Q: What does GGA-PBEsol give for GaB3P4 in #215 (remark: doubtful: the gap is so narrow that the bands may be inverted)?
A: The orientationally averaged effective hole mass (harmonic average) is 0.236 m_e.

Task: estimate the PBE+D3(BJ) result for a 2D form of SnPtS4 in #12 (1-layer).
Answer: orientationally averaged effective hole mass (harmonic average) 0.476 m_e

Task: estimate the TPSS result for InGa2AlO6 in R3.
Answer: orientationally averaged effective hole mass (harmonic average) 2.485 m_e

Q: What does PBE+D3(BJ) give for CdCl2 in R-3m (remark: doubtful)?
A: The orientationally averaged effective hole mass (harmonic average) is 1.311 m_e.

Q: What does r²SCAN give for KRb3Na4Te4 in #215 (remark: doubtful)?
A: The orientationally averaged effective hole mass (harmonic average) is 7.421 m_e.

Q: What does r²SCAN give for Sn2SiGeO8 in Pmmm?
A: The orientationally averaged effective hole mass (harmonic average) is 1.738 m_e.

Q: What does PBE+D3 give for In2Al3As3P2 in #44?
A: The orientationally averaged effective hole mass (harmonic average) is 0.366 m_e.

Task: estimate the GGA-PBE result for Y3NbO7 in Cmcm.
Answer: orientationally averaged effective hole mass (harmonic average) 1.749 m_e

Q: What does GGA-PBE give for LaSi2TaO8 in #119?
A: The orientationally averaged effective hole mass (harmonic average) is 1.264 m_e.

Q: What does rev-vdW-DF2 give for SnZnSSe in #160?
A: The orientationally averaged effective hole mass (harmonic average) is 0.409 m_e, the isotropic shear modulus μ (Hill approximation) is 12.05 GPa, the Hill-averaged Young's modulus is 31.49 GPa, the elastic stiffness coefficient c11 is 76.54 GPa and the elastic stiffness coefficient c12 is 24.87 GPa.

Task: estimate the GGA-PBEsol result for AlNbO4 in #36 (remark: doubtful).
Answer: orientationally averaged effective hole mass (harmonic average) 1.323 m_e

Task: estimate the PBE+D3(BJ) result for BiSbSe2Te in #160.
Answer: orientationally averaged effective hole mass (harmonic average) 0.123 m_e